Within PET-MAD-S 1.6 (machine-learned potential), KTaF6 in Fm-3m is found to have a mean atomic volume of 23.5 A^3/atom.
Within PET-MAD-S 1.6+D3(BJ) (machine-learned potential), Cu$_{2}$TiF$_{6}$ in P$\bar{3}$1m, trigonal is found to have a mean atomic volume of 11.7 A^3/atom.
Within MS2, YPt$_{2}$Ga$_{3}$ in P6/mmm, hexagonal is found to have an average DOS within approximately ±0.2 eV of the Fermi level of 0.350 states/eV per atom.
ordered SnSi$_{0.5}$Ge$_{0.5}$Se$_{3}$ in P2$_{1}$, monoclinic was studied in r2SCAN+rVV10, where its electron band mass equals 0.77 m_0.